Simulation summary

## Sr2TaNbO6 (Fm-3m)
DFT (r2SCAN) results
formation energy: -3.15 eV atom⁻¹

## TiW2NbO8 (Cmm2)
hybrid DFT (HSE06) results
remark: doubtful: it includes the strain energy of another functional's geometry
formation energy: -2.32 eV atom⁻¹

## W2Mo3S9Se (Cm)
DFT (LDA) results
remark: doubtful: it includes the strain energy of another functional's geometry
formation energy: -1.02 eV atom⁻¹

## InAl3Pt4Ta4 (P-43m, cubic)
DFT (r2SCAN) results
formation energy: -0.71 eV atom⁻¹

## GaMg2PN4 (Pmn2_1, orthorhombic)
WC results
remark: doubtful: it includes the strain energy of another functional's geometry
formation energy: -0.86 eV atom⁻¹

## BaAgF5 (P-1)
SevenNet-l3i5 (machine-learned potential) results
formation energy: -2.32 eV atom⁻¹

## Bi7SbP6Se2 (Cm, monoclinic)
DFT-PBEsol results
formation energy: 0.01 eV atom⁻¹

## CdMg2Se3 (Cc, monoclinic)
hybrid DFT (HSE06) results
formation energy: -1.20 eV atom⁻¹

## Al6FeSi2 (P-62m, hexagonal)
BEEF-vdW results
remark: doubtful: it includes the strain energy of another functional's geometry
formation energy: -0.08 eV atom⁻¹

## TaLaBa2O6 (C2/m, monoclinic)
hybrid DFT (HSE06) results
formation energy: -3.25 eV atom⁻¹

## Cs3Rb2AuSb2 (R-3m)
DFT (r2SCAN) results
formation energy: -0.62 eV atom⁻¹

## Ga2Ag2GeO6 (C2/m, monoclinic)
DFT-PBEsol results
formation energy: -1.40 eV atom⁻¹

## WAs (I4_1md, tetragonal)
DFT (r2SCAN) results
formation energy: 0.15 eV atom⁻¹

## Zr5Sc4 (I4/mmm, tetragonal)
DFT (r2SCAN) results
formation energy: 0.03 eV atom⁻¹

## RaAs2O6 (P-31m, trigonal)
DFT (r2SCAN) results
formation energy: -1.88 eV atom⁻¹

## Sc6Ru5Ge (Immm)
DFT (r2SCAN) results
formation energy: -0.68 eV atom⁻¹

## Ni4Co4Fe (I4/mmm, tetragonal)
r²SCAN+rVV10 results
remark: doubtful: it includes the strain energy of another functional's geometry
formation energy: -0.03 eV atom⁻¹

## Ni2MgP2 (I4/mmm, tetragonal)
DFT-PBEsol results
formation energy: -0.63 eV atom⁻¹

## Ta3Mn3Co3AlGa2 (Imm2)
AM05 results
remark: doubtful: it includes the strain energy of another functional's geometry
formation energy: -0.35 eV atom⁻¹

## In2Ni (Fddd, orthorhombic)
MACE-MPA-0 (machine-learned potential) results
formation energy: -0.14 eV atom⁻¹

## CuP2 (P21/c)
PBEsol+D3(BJ) results
remark: doubtful: it includes the strain energy of another functional's geometry
formation energy: -0.11 eV atom⁻¹
observed: formation enthalpy = -0.419 eV/atom (298 K)

## Ni4CuAl5 (P4/mmm)
BEEF-vdW results
remark: doubtful: it includes the strain energy of another functional's geometry
formation energy: -0.57 eV atom⁻¹

## ZrNbSi (Pnma)
PET-OMAD-S (machine-learned potential) results
formation energy: -0.82 eV atom⁻¹

## In6PSb5 (C2, monoclinic)
MS-PBEl results
remark: doubtful: it includes the strain energy of another functional's geometry
formation energy: -0.12 eV atom⁻¹